DFT results

r2SCAN+D3(BJ) gives K2CdF2I2 (space group P4/mmm) a hole conductivity effective mass (directional harmonic mean) of 0.828 m_e.
GGA-PBEsol predicts that AlBN₂ (space group No. 156) ((0001) in-plane biaxial strain of -1.5%) has a hole conductivity effective mass (directional harmonic mean) of 1.156 m_e, a strain energy E_s of 7.103 meV atom⁻¹ and a mean in-plane stress σ_∥ (positive = tensile) of -9.578 GPa.
r²SCAN predicts that a 2D slab of InS (in-plane ε_xx = ε_yy = +1%) has a hole conductivity effective mass (directional harmonic mean) of 0.518 m_e.
r²SCAN gives ordered K₁.₅Na₀.₅WO₃ (space group No. 147) a hole conductivity effective mass (directional harmonic mean) of 3.139 m_e.
WC gives cubic perovskite YAlO₃ a hole conductivity effective mass (directional harmonic mean) of 0.732 m_e.
RPBE predicts that ordered Cd₀.₂₅Zn₀.₇₅O (space group No. 8) (+2% axial strain in the [100] direction) has a hole conductivity effective mass (directional harmonic mean) of 0.283 m_e.
AM05 predicts that Na4SSe (space group P4/mmm) (remark: doubtful) has a hole conductivity effective mass (directional harmonic mean) of 0.869 m_e.
rSCAN predicts that ordered Ga₀.₆Al₀.₄Sb (space group No. 44) has a hole conductivity effective mass (directional harmonic mean) of 0.120 m_e.